According to GGA-PBEsol, a (112̄0)-oriented surface of Al₂InYN₄ [R3m, rhombohedral] (7.8 Å slab) has an EA of 3.19 eV.
According to GGA-PBEsol, a (110)-oriented surface of Pb₂TeS [P4/mmm, tetragonal] (6.3 Å slab) has an EA of 3.61 eV.